{"formula": "TaVMoRu", "sg": "P4mm", "case": "neutral missing vanadium atom (Va_V), supercell size: 32 atoms", "xc": "r2SCAN+SOC", "density of states within about 0.4 eV of the Fermi energy [states/eV per atom]": 0.591}
{"formula": "Hf3S5Te", "sg": "P3m1", "xc": "r2SCAN+SOC", "remark": "doubtful", "density of states within about 0.4 eV of the Fermi energy [states/eV per atom]": 0.183}
{"formula": "ordered Hf0.5Ti0.5I3", "sg": "P-31m", "case": "neutral argon interstitial (Ar_i), supercell size: 24 atoms", "xc": "rVV10", "density of states within about 0.4 eV of the Fermi energy [states/eV per atom]": 0.447, "electron spin polarization in an energy window around E_F [%]": 55.12, "net μ_spin per cell [μ_B]": 2.667, "maximum atom-resolved spin moment [μ_B]": 0.794}
{"formula": "SrHfCu4Al2", "sg": "P-6m2", "case": "neutral hafnium antisite on the copper site (Hf_Cu) (11-fold site), supercell size: 32 atoms", "xc": "HSE06", "density of states within about 0.4 eV of the Fermi energy [states/eV per atom]": 0.427}
{"formula": "La6Ir2CoAu", "sg": "R3", "case": "platinum substituting for iridium (Pt_Ir) (next to 1 Co and 6 La), sublattice concentration 1/6", "xc": "r2SCAN+rVV10", "density of states within about 0.4 eV of the Fermi energy [states/eV per atom]": 0.792}
{"formula": "Ag7Cu", "sg": "P-1", "xc": "PBEsol", "remark": "doubtful: the k-mesh, or the interpolation on it, may be too coarse", "density of states within about 0.4 eV of the Fermi energy [states/eV per atom]": 0.247}
{"formula": "corundum-type titanium sesquioxide", "case": "gold substituting for titanium (Au_Ti), dopant: Au, 3.57%", "xc": "PBEsol", "remark": "doubtful: the average over energy may be far from the value at the Fermi level itself, and can even change the other way", "density of states within about 0.4 eV of the Fermi energy [states/eV per atom]": 0.516}
{"formula": "MgCu2O3", "sg": "Pmmn", "case": "nitrogen substituting for oxygen (N_O) (5-fold site), dopant: N, 16.7%", "xc": "AM05", "density of states within about 0.4 eV of the Fermi energy [states/eV per atom]": 0.366}
{"formula": "La2AuGa7", "sg": "P-4m2", "xc": "HSE06", "density of states within about 0.4 eV of the Fermi energy [states/eV per atom]": 0.225}
{"formula": "Y8GeTe3Se3", "sg": "R-3m", "xc": "r2SCAN", "density of states within about 0.4 eV of the Fermi energy [states/eV per atom]": 0.429}
{"formula": "AlB2-type yttrium diboride", "sg": "P6/mmm", "xc": "LDA", "density of states within about 0.4 eV of the Fermi energy [states/eV per atom]": 0.359}
{"formula": "HfTi2Ni2Si3", "sg": "Pm", "xc": "BEEF-vdW", "density of states within about 0.4 eV of the Fermi energy [states/eV per atom]": 0.832}
{"formula": "kotulskite (palladium monotelluride)", "case": "phosphorus substituting for tellurium (P_Te), sublattice concentration 1/16", "xc": "r2SCAN+SOC", "density of states within about 0.4 eV of the Fermi energy [states/eV per atom]": 0.497}
{"formula": "MgCd3Ir4Rh4Al4", "sg": "P-43m", "xc": "LAK", "remark": "doubtful", "density of states within about 0.4 eV of the Fermi energy [states/eV per atom]": 0.306}
{"formula": "BaCaMgZn", "sg": "F-43m", "case": "neutral missing zinc atom (V_Zn), supercell size: 32 atoms", "xc": "PBEsol+D3(BJ)", "density of states within about 0.4 eV of the Fermi energy [states/eV per atom]": 0.879}
{"formula": "La2YPt4Ga3", "sg": "C222", "case": "neutral yttrium antisite on the lanthanum site (Y_La), supercell size: 30 atoms", "xc": "rev-vdW-DF2", "density of states within about 0.4 eV of the Fermi energy [states/eV per atom]": 0.617}
{"formula": "Ti3Nb3Ir2", "sg": "Pmm2", "case": "neutral missing titanium atom (V_Ti) (site 2 of 2), supercell size: 32 atoms", "xc": "HSE06", "density of states within about 0.4 eV of the Fermi energy [states/eV per atom]": 0.648}
{"formula": "SrCo2Ga2", "sg": "I4/mmm", "xc": "HSE06", "density of states within about 0.4 eV of the Fermi energy [states/eV per atom]": 0.296}
{"formula": "Nb2C", "sg": "P-3m1", "case": "Mn substituting for Nb, 1 in 18", "xc": "r2SCAN+rVV10", "density of states within about 0.4 eV of the Fermi energy [states/eV per atom]": 0.409, "electron spin polarization in an energy window around E_F [%]": 1.35, "maximum atom-resolved spin moment [μ_B]": 3.034}
{"formula": "NbVMo6", "sg": "P4/mmm", "case": "zirconium substituting for niobium (Zr_Nb), sublattice concentration 1/4", "xc": "BEEF-vdW", "density of states within about 0.4 eV of the Fermi energy [states/eV per atom]": 0.598}
{"formula": "HfPt9Zn2", "sg": "P4/mmm", "xc": "HISS", "density of states within about 0.4 eV of the Fermi energy [states/eV per atom]": 0.492}
{"formula": "hafnium indium carbide MAX phase", "sg": "P63/mmc", "case": "neutral missing indium atom (V_In), supercell size: 32 atoms", "xc": "r2SCAN", "density of states within about 0.4 eV of the Fermi energy [states/eV per atom]": 0.352}
{"formula": "YZr2Ga9", "sg": "P4/mmm", "case": "Nb substituting for Zr, 1 in 4", "xc": "GAM", "density of states within about 0.4 eV of the Fermi energy [states/eV per atom]": 0.423}
{"formula": "Pd2AuSn4", "sg": "C2/m", "xc": "LDA", "density of states within about 0.4 eV of the Fermi energy [states/eV per atom]": 0.366}